Q: What does RPBE give for off-center substitutional O at the Al site in platinum dialuminide in Fm-3m (remark: not checked against measurements; a host atom left its site as it relaxed)?
A: The relative formation energy of O (most stable site = 0) under extreme Pt-rich conditions, at which a native defect forms at no energy cost is 1.53 eV, the relative formation energy of O (most stable site = 0) under extreme Al-rich conditions, at which a native defect forms at no energy cost is 3.55 eV and the relative formation energy of O (most stable site = 0) at chemical potentials midway between the two limits is 2.49 eV.

Task: estimate the r²SCAN + T-matrix and Boltzmann transport result for Pb on a lattice site in diamond cubic silicon in Fd-3m (charge state q = 0) (remark: this method missed its lab check).
Answer: lattice thermal conductivity at 300 K for a defect concentration of 1 × 10¹⁷ cm⁻³ 162 W/m·K, κ_lat(300 K) at a defect concentration of 1×10¹⁸ cm⁻³ 152 W/m·K, phonon contribution to the thermal conductivity at 300 K with 1 × 10¹⁹ defects per cm³ 120 W/m·K and 300 K lattice thermal conductivity at a defect density of 1E20 cm-3 59.2 W/m·K

Task: estimate the r²SCAN+rVV10 result for wurtzite ZnO with Sc on 4.17% of the cation sites and compensating vacancies on 2.08% of the cation sites (stress-free, one quasi-random Zn45Sc2O48 cell, uniform polarization reversal through the layered hexagonal structure) (remark: not checked against measurements).
Answer: ferroelectric switching energy barrier 78.6 meV per formula unit and energy difference between the reversed and initial states at fixed dopant positions 0.8 meV per formula unit

Q: What does DFT-LDA give for tetragonal ZrO2 (P42/nmc) (epitaxial constraint: polar phase (001), biaxial strain +1%, orientation chosen by lowest energy for this phase) (remark: not checked against measurements)?
A: The ⟨ε_∞⟩ is 5.52.